{"formula": "2H-AlN", "case": "complex formed by O at the N position and Ge at the Al position (ON–GeAl), charge -1, spin 1/2, about C1 symmetry, nucleus: Al with 1 O at 1.84 Å and 3 N at 1.90 to 1.96 Å, 2.77 Å from the atom with the most spin", "xc": "hybrid DFT (HSE06)", "remark": "this charge is never the stable one; the isotropic part lacks core polarization", "isotropic ²⁷Al hyperfine coupling a [MHz]": 65.6, "axial ²⁷Al hyperfine coupling b (A∥ = a + 2b) [MHz]": 10.5}
{"formula": "Ti5Si3", "sg": "P63/mcm", "case": "Br trapped at a vacancy of Si, Br next to 9 Ti and 2 Si", "xc": "r2SCAN+rVV10 on rescaled r2SCAN geometries", "remark": "not checked against measurements", "binding energy of interstitial Br to the vacancy (positive if they attract, without zero-point energy) [eV]": 2.06, "binding energy of interstitial Br to the vacancy (positive if they attract, with zero-point energy from r2SCAN) [eV]": 2.07}
{"formula": "the reaction AlI3* → AlI2* + I* on Al/Ni-terminated NiAl(110) precovered with 7.5 Cl per nm²", "case": "0.94 nm² cell", "xc": "rev-vdW-DF2", "remark": "this method missed its lab check on clean surfaces' barriers; the saddle has no imaginary mode on a rigid slab; any barrier to entering the layer is left out", "energy of the transition state relative to the gas-phase reactant [eV]": -0.80}
{"formula": "α-Al₂O₃", "case": "complex formed by an interstitial Cu atom and Ca at the Al position (Cuᵢ–Ca_Al), charge +1, spin 1/2, about C1 symmetry, nucleus: Cu with 6 O at 1.86 to 2.03 Å and 2 Al at 2.23 to 2.27 Å, part of the defect and with the most spin", "xc": "PBEsol on HSE06 geometries", "net spin on the atom (in its Voronoi cell) [electrons]": 0.563}